[r2SCAN] La5Au2Ga in I4/mcm: Vzz at the Au nucleus = -10.5 ×10²¹ V/m², gold electric field gradient (EFG) asymmetry parameter = 0.93, Au quadrupolar coupling magnitude = 139 MHz, highest-frequency Au NQR line = 78.8 MHz
[r2SCAN+U] TbVO3 in P21/c (remark: 4f levels left out): hull distance = 0.0 meV per atom, density = 7.58 g/cm³, net non-4f magnetic moment = 0.00 μB per formula unit
[r2SCAN] Tc3Ir intermetallic in P6_3/mmc, no. 194: Ir quadrupolar coupling magnitude = 115 MHz, highest-frequency Ir NQR line = 57.5 MHz
[r2SCAN with HSE06 band edges] magnesium orthosilicate in P-3m1, no. 164, oxygen vacancy, site 6i at 0.19 0.81 0.22, in the growth that favours it most (remark: further charges may be stable): defect formation energy of the +2 charge state for EF at the valence band edge = -5.14 eV, defect formation energy of the +1 charge state for EF at the valence band edge = -1.61 eV, defect formation energy of the 0 charge state for EF at the valence band edge = 1.78 eV
[HSE06 + SOC] potassium platinum telluride K2PtTe2 in Immm, no. 71: intrinsic S at T = 600 K (DOS scattering model) = -266 μV K⁻¹, intrinsic S at T = 900 K (DOS scattering model) = -351 μV K⁻¹
[r2SCAN] Fe6NiIr in P4/mmm: Vzz at the Ir nucleus = -2.58 ×10²¹ V/m², iridium electric field gradient (EFG) asymmetry parameter = 0.00
[r2SCAN] V5Cr4Fe intermetallic in P4/mmm, no. 123: magnon stiffness constant D = 2350 meV Å², exchange stiffness = 19 pJ/m
[r2SCAN + SOC] Li2UO4 in Pnma: undoped electrical conductivity over relaxation time along the a axis at 900 K = 7.1e-06 ×10¹⁸ per Ω m s, intrinsic b-axis conductivity per unit relaxation time (σb/τ) at T = 900 K = 0.00015 ×10¹⁸ per Ω m s, relaxation-time-normalized electrical conductivity of the undoped crystal parallel to the c axis at 900 K = 9.1e-05 ×10¹⁸ per Ω m s
[r2SCAN] Ir2ZnSn2 intermetallic in Immm, no. 71, Ir-193 Moessbauer spectrometry: Ir quadrupole splitting = -2.38 mm/s, Vzz at the Ir nucleus = -15.3 ×10²¹ V/m², iridium electric field gradient (EFG) asymmetry parameter = 0.21
[r2SCAN] Li4AlIrO6 in C2, 193Ir Mössbauer spectrum: Ir quadrupole splitting = -4.25 mm/s, Vzz at the Ir nucleus = -26.9 ×10²¹ V/m², iridium electric field gradient (EFG) asymmetry parameter = 0.38
[r2SCAN+rVV10] ordered Mg0.2Cd0.8Se in R3m, no. 160: root-mean-square displacement of Mg along one axis at 298 K = 0.133 Å, root-mean-square displacement of Cd along one axis at 298 K = 0.153 Å, root-mean-square displacement of Se along one axis at 298 K = 0.133 Å
[r2SCAN] Fe5Al intermetallic in Cmmm, no. 65 (remark: elastically unstable): second-order elastic constant C13 = 118 GPa
[HSE06 + SOC] magnesium sulfide in P6_3mc, no. 186, n-type carriers: Seebeck coefficient at 600 K and a carrier concentration of 1e+18 cm⁻³ = -415 μV K⁻¹, Seebeck coefficient at 600 K and a carrier concentration of 1e+19 cm⁻³ = -224 μV K⁻¹, Seebeck coefficient at 600 K and a carrier concentration of 1e+20 cm⁻³ = -76 μV K⁻¹
[r2SCAN shifted to the HSE06 gap] Li3Sr2IrO6 in P-1: real refractive index (589 nm) = 1.45
[r2SCAN+rVV10 shifted to the HSE06 gap] Na3SrEu2BiSb2 in Amm2: energy at which direct absorption first reaches 10 per micrometre = 2.02 eV
[r2SCAN with HSE06 band edges] lutetium tungsten oxide Lu2WO6 in P2_12_12_1, no. 19, tungsten interstitial, in the growth that favours it most (remark: further charges may be stable; From another starting structure this defect rearranged the whole cell, so a lower form exists, its energies are upper limits, and its levels may be wrong): defect formation energy of the 0 charge state for EF at the valence band edge = 4.32 eV